Computed values

## In2IrLi (Fm-3m)
G₀W₀@r2SCAN results
G0W0 quasiparticle lifetime of electrons 2 eV above the Fermi level: 10.0 fs
single-shot GW inelastic MFP of excited electrons at 2 eV: 8.3 nm
single-shot GW inelastic MFP of excited electrons at 5 eV: 2.8 nm
G0W0 quasiparticle lifetime of holes 2 eV below the Fermi level: 6.9 fs
G0W0 hole inelastic mean free path at 2 eV: 1.8 nm

## NbSn (P6/mmm), spin-orbit: if heavy
the bands' velocities (r2SCAN, with PBEsol's spin-orbit correction) results
plasma frequency (r2SCAN, with any SOC correction): 3.21 eV

## Mn2GeN3 (Cmc2_1)
r²SCAN results
shear modulus μ: 54 GPa
Young's modulus E: 144 GPa

## Mg2BC (R3m), spin-orbit: if heavy
linear response in r2SCAN results
electron-phonon mass enhancement parameter λ: 0.56

## LaMn2ThTe8 (P4mm)
r2SCAN+rVV10 results
shear modulus μ: 15 GPa
Young's modulus E: 38 GPa

## ZnSnN2 (P-4m2), temperature: 300
r²SCAN results
κph ∥ c (300 K, BTE, r2SCAN): 51.32 W/mK

## SnZnHgS4 (I-4)
TASK results
calculated TASK band gap indirectness (E_dir − Eg): 0.00 eV

## Ca2AgNi2V2O12As (I4_1/acd)
r2SCAN+U results
ΔEf: -2.18 eV/atom

## NbO (Pm-3m), (310) surface
r²SCAN results
surface energy γ: 2.04 J/m²

## D03 Mg3La(311) surface
r²SCAN results
surface energy γ: 0.95 J/m²

## ordered HgAs0.5P1.5 (P2_1)
HSE06 results
calculated direct gap Eg^dir: 1.59 eV

## Mn2FeC (P21/c), (10-4) surface
r²SCAN results
surface energy γ: 1.76 J/m²